Compound & Symmetry & Functional & zz component of the F electric-field-gradient tensor in its principal axis system [×10²¹ V/m²] & Asymmetry parameter η of the F EFG tensor \\
\hline
trigonal F6 Ni2 Pb1 & P$\bar{3}$1m, No. 162 & r²SCAN+U & -6.87 & 0.04 \\